Computed values

alpha-gallium nitride, complex formed by an arsenic atom occupying a nitrogen lattice site and a cadmium atom occupying a gallium lattice site, charge 0, spin 1/2, about Cs symmetry, nucleus: N with 4 Ga at 1.94 to 1.96 Å, 3.2 Å from the atom with the most spin, mean of 2 alike by r2SCAN on HSE06 geometries => e²Qq/h (¹⁴N) 0.47 MHz, integrated spin magnetization in the atom's Voronoi volume 0.050 electrons